Calculated properties

## Ga₃Al₃As₅P (Cm)
AM05 results
electron band mass: 0.13 m0